Computed values

Within r2SCAN+SOC, FeScO₃ [P6₃/mmc, hexagonal] is found to have an orbital moment μL of Fe for spins parallel to the c axis of 0.016 μ_B and an orbital magnetic moment of iron with spins along [120] of 0.016 μ_B.
amorphous As₁₃Sb₂₀Se₆₇ was studied in r2SCAN+D3 (remark: a learned potential made the glass; the network and its density may be an artifact of the potential), where its formation energy equals -0.093 eV per atom.
HgCrBr3 [R-3] was studied in r2SCAN+U+rVV10, where its electric field gradient Vzz at Hg equals 0.90 ×10²¹ V/m², its EFG asymmetry (Hg) equals 0.00, its Hg quadrupolar coupling magnitude equals 8.40 MHz and its maximum mercury nuclear quadrupole resonance (NQR) frequency equals 4.20 MHz.
Within HSE06+SOC, orthorhombic zirconium(IV) nitride is found to have an intrinsic carrier density at 900 K of 9.4e+14 per cm³.